Simulation summary

With HSE06 on r2SCAN geometries, we obtain for an In atom (neighbours O at 2.06, 2.10, 2.11 and 2.13 Å; nearest metal Zn at 3.21 Å; 4.26 Å from the defect) at an O vacancy (charge +1; the missing O was bonded to 1 Ga and 2 Zn; nearest metals Ga at 1.5 Å, Zn at 2.0 Å, Zn at 2.0 Å, Ga at 2.9 Å and Ga at 3.0 Å) in a-InGaZnO₄ (cooling rate 3 K/ps) (remark: not checked against measurements; a learned potential made the glass; this method's Ga and In couplings were 30 to 70% too small in two measured radicals; the isotropic part lacks core polarization; this form is never the stable one in HSE06) an A_iso(¹¹⁵In) of 165 MHz, a smallest-magnitude principal value of the ¹¹⁵In hyperfine tensor of 162 MHz, a principal ¹¹⁵In hyperfine coupling constant of intermediate magnitude of 163 MHz and a largest-magnitude principal value of the ¹¹⁵In hyperfine tensor of 172 MHz.